DFT results

r²SCAN run on FeCo6Ga3 intermetallic (space group P21/m), (001) surface finished: γ_surf = 2.04 J m⁻²
r2SCAN+rVV10 run on rhombohedral RbLuS2(0001) on a rhombohedral Al2O3(0001) substrate finished: work of separation = 0.525 J m⁻², shortest nearest-neighbor distance across the interface = 2.51 Å, interface dipole Δ = -2.72 eV
r2SCAN+rVV10 run on Cmcm YGe3(001) on Pmmn Cu3Al(001), fit 3 finished: work of separation = 2.12 J m⁻², shortest nearest-neighbor distance across the interface = 2.38 Å, work function difference (YGe3 minus Cu3Al) = -0.795 eV
r2SCAN+rVV10 run on cubic VFeSb(110) on a cubic Y3Al5O12(110) substrate finished: work of separation = 1.96 J m⁻², shortest nearest-neighbor distance across the interface = 1.86 Å, interface dipole Δ = 0.924 eV
r2SCAN+rVV10 run on tetragonal BiOI(001) on a cubic KMgF3(100) substrate finished: work of separation = 0.268 J m⁻², shortest nearest-neighbor distance across the interface = 3.22 Å, interface dipole Δ = -0.290 eV
r2SCAN+rVV10 with HSE06 band edges run on cubic InAs(100) on a tetragonal BaTiO3(100) substrate finished: hole barrier from InAs into BaTiO3 = 2.97 eV, electron barrier from BaTiO3 into InAs = -0.0205 eV
r2SCAN+rVV10 with HSE06 band edges run on Im-3m Ir3Ge7(110) on P3121 Te(10-10) (remark: this method failed a lab check: a barrier's change between two metals on one substrate) finished: Φ_Bn = 0.196 eV, Φ_Bp = 0.215 eV
r2SCAN with HSE06 band edges run on BaSi6 in contact with SiGe(110) finished: Φ_Bn = 0.599 eV, Φ_Bp = 0.436 eV
HSE06 with spin–orbit coupling run on Al0.75Ga0.25Sb/Al0.75Ga0.25P0.3125Sb0.6875 heterostructure on a (001) InAs0.375P0.625 substrate finished: electron barrier from Al0.75Ga0.25Sb into Al0.75Ga0.25P0.3125Sb0.6875 = -0.124 eV, hole barrier from Al0.75Ga0.25Sb into Al0.75Ga0.25P0.3125Sb0.6875 = 0.300 eV, computed energy gap of Al0.75Ga0.25Sb = 1.11 eV, computed energy gap of Al0.75Ga0.25P0.3125Sb0.6875 = 1.28 eV
r2SCAN+rVV10 with HSE06 band edges run on t-HfO2(101) on a trigonal HfS2(0001) substrate finished: hole barrier from HfO2 into HfS2 = -0.715 eV, electron barrier from HfS2 into HfO2 = 3.74 eV
r2SCAN+rVV10 with HSE06 band edges run on rhombohedral ZnPdF6(01-12) on a rhombohedral RhF3(01-12) substrate finished: hole barrier from ZnPdF6 into RhF3 = -1.65 eV, electron barrier from RhF3 into ZnPdF6 = -0.956 eV
r2SCAN+rVV10 with HSE06 band edges run on hexagonal MgB2(0001)/cubic ZrO2(111) Schottky contact (remark: this method failed a lab check: a barrier's change between two metals on one substrate) finished: Φ_Bn = 1.22 eV, Φ_Bp = 3.77 eV
r2SCAN+rVV10 run on CrB-type NiB(110) on a scheelite-type CaWO4(001) substrate finished: shortest nearest-neighbor distance across the interface = 1.98 Å, interface dipole Δ = 0.721 eV
r2SCAN+rVV10 with HSE06 band edges run on hexagonal Ti(0001)/monoclinic MnPS3(001) Schottky contact (remark: this method failed a lab check: a barrier's change between two metals on one substrate) finished: Φ_Bn = 1.34 eV, Φ_Bp = 1.65 eV
r2SCAN+rVV10 run on monoclinic NbTe2(20-1) on a rhombohedral Bi2Te3(0001) substrate (remark: this method failed a lab check: work of separation) finished: work of separation = 0.265 J m⁻²
r2SCAN+rVV10 run on Fm-3m Ag(111) on Fm-3m La(111) finished: work of separation = 2.20 J m⁻², shortest nearest-neighbor distance across the interface = 3.01 Å, work function difference (Ag minus La) = 1.14 eV
r2SCAN+rVV10 run on I41/amd Mo2N(100) on P63/mmc Ru(10-10) finished: work of separation = 4.47 J m⁻², shortest nearest-neighbor distance across the interface = 2.09 Å, work function difference (Mo2N minus Ru) = -0.861 eV
r2SCAN+rVV10 with HSE06 band edges run on Pd(111) deposited on rock salt-type BaO(001) finished: Φ_Bn = 1.95 eV
r2SCAN+rVV10 with HSE06 band edges run on F-43m SiC(110) on Fm-3m CaF2(110) finished: hole barrier from SiC into CaF2 = 5.16 eV, electron barrier from CaF2 into SiC = -2.11 eV
r2SCAN+rVV10 run on F-43m ZrCoBi(100) on Pnma BaCeO3(010) finished: work of separation = 1.70 J m⁻², shortest nearest-neighbor distance across the interface = 1.90 Å, interface dipole Δ = 1.63 eV
r2SCAN+rVV10 run on orthorhombic SrHfO3(001) on a rutile-type CoF2(100) substrate finished: work of separation = 2.05 J m⁻², shortest nearest-neighbor distance across the interface = 1.87 Å, interface dipole Δ = -0.978 eV
r²SCAN run on Sr2AlSbO6 (space group Fm-3m) finished: mean atomic volume = 11.7 Å3/atom
r2SCAN+rVV10 run on tetragonal NbPd3(001) on a tetragonal Si3Ge(110) [diamond structure (100)] substrate finished: shortest nearest-neighbor distance across the interface = 2.38 Å, interface dipole Δ = -0.115 eV
r²SCAN run on IrPt2 (space group Cmcm) finished: mean atomic volume = 14.9 Å3/atom
r2SCAN+rVV10 with HSE06 band edges run on cubic HfO2(111) on a cubic BaZrO3(100) substrate finished: hole barrier from HfO2 into BaZrO3 = -0.166 eV, electron barrier from BaZrO3 into HfO2 = 0.587 eV
r2SCAN+rVV10 with HSE06 band edges run on orthorhombic perovskite NdScO3(001) on a cubic BaSnO3(110) substrate (remark: 4f levels left out) finished: hole barrier from NdScO3 into BaSnO3 = 0.553 eV, electron barrier from BaSnO3 into NdScO3 = 4.09 eV
r2SCAN+rVV10 run on cubic K2Se(110) on an orthorhombic FeP2(001) substrate, coincidence cell 2 finished: work of separation = 0.891 J m⁻², shortest nearest-neighbor distance across the interface = 2.45 Å, interface dipole Δ = -2.22 eV
r2SCAN+rVV10 run on cubic AlP(110) on a chalcopyrite MgGeAs2(100) substrate finished: work of separation = 1.04 J m⁻², shortest nearest-neighbor distance across the interface = 2.34 Å, interface dipole Δ = 1.09 eV
r2SCAN+rVV10 with HSE06 band edges run on ML HfSe2/NbN(100) (remark: this method failed a lab check: a barrier's change between two contacts, against spectra) finished: Φ_Bn = 0.163 eV, Φ_Bp = 0.973 eV
r2SCAN+rVV10 run on ML BiOCl/Pd(110) finished: W_ad (unrelaxed) = 0.795 J m⁻², monolayer–substrate separation = 2.05 Å, contact work function = 4.86 eV, vacuum-level shift ΔE_vac upon sheet adsorption = -0.133 eV
r2SCAN+rVV10 run on Im-3m Li(100) on I4/m Hf5Te4(110), fit 2 finished: work of separation = 0.915 J m⁻², shortest nearest-neighbor distance across the interface = 2.60 Å, work function difference (Li minus Hf5Te4) = -0.413 eV
dielectric-dependent PBE0 run on a-Hf0.5Si0.5O1.22N0.52 deposited on 4H-SiC (remark: a learned potential made the glass) finished: computed dielectric film band gap (E_g) = 5.49 eV